## aqueous conversion of [Al(C2H7O7P2)(H2O)4]²⁺ (octahedral, singlet, ligand bound by 2 phosphoryl O, protonated at alcohol O and phosphoryl O ×3) to [Al(C2H7O7P2)(H2O)5]²⁺ (octahedral, singlet, ligand bound by 1 phosphoryl O, protonated at alcohol O and phosphoryl O ×3), balanced by liquid water; ligand, in any protonation state: 1-hydroxyethane-1,1-diphosphonate
LC-ωPBE-D3(BJ)/SMD//B3LYP-D4 with no outer waters results
remark: not checked against measurements
standard Gibbs energy change at 25 °C: 1.5 kJ/mol